Simulation summary

Calculations on the SiHBr<sub>2</sub>⁺ + Cl + 2e⁻ channel in electron ionization of gaseous SiHClBr<sub>2</sub> with CCSD(T)//ωB97X-D3(BJ) (remark: not checked against measurements) yield an E<sub>th</sub> (thermochemical, 0 K) of 12.22 eV.